ordered Cd₀.₆Zn₀.₄Se₀.₂Te₀.₈ (010) (space group Imm2), 6.6 Å thick layer
functional: PBEsol
surface energy γ: 0.33 J/m2

Al1 Fe1 Mn1 W1 (110) (space group F-43m), 4.1 Å thick layer
functional: PBEsol
surface energy γ: 2.90 J/m2

Mo1 Pt2 (100) (space group Immm), 8.2 Å thick layer
functional: vdW-DF3-opt1
remark: doubtful: it includes the strain energy of another functional's geometry
surface energy γ: 2.77 J/m2

Cl5 Fr2 O1 Ta1 (100) (space group I4mm), 14.2 Å thick layer
functional: HISS
remark: doubtful: it includes the strain energy of another functional's geometry
surface energy γ: 0.07 J/m2

Hg2 U1 (10-10) (space group P6/mmm), 17.6 Å thick layer
functional: r²SCAN
surface energy γ: 1.01 J/m2

Ru5 Sc4 Zr1 (101) (space group P4/mmm), 12.5 Å thick layer
functional: r²SCAN
surface energy γ: 2.36 J/m2

CsO (space group Cmce), (110) surface, 8.0 Å film
functional: r²SCAN
surface energy γ: 0.25 J/m2

Ag5 Al2 (10-11) (space group R-3m), 10.0 Å thick layer
functional: EAM (force field)
remark: doubtful: the cells may differ in a second way, such as a distortion that only some of them made, so their differences needn't come from the stated change
surface energy γ: 1.05 J/m2

Al6 Ni1 Zn2 (10-10) (space group P-62m), 17.9 Å thick layer
functional: HSE06
remark: doubtful: it includes the strain energy of another functional's geometry
surface energy γ: 0.86 J/m2

Nb1 Ni2 Sn1 (110) (space group Fm-3m), 10.8 Å thick layer
functional: LDA
remark: doubtful: it includes the strain energy of another functional's geometry
surface energy γ: 1.68 J/m2

Ru3 Sc1 Sn2 (10-10) (space group P-3m1), 11.7 Å thick layer
functional: PBEsol
surface energy γ: 2.17 J/m2

WCuAl (space group P3112), (0001) surface, 10.6 Å film
functional: EAM (force field)
surface energy γ: 1.53 J/m2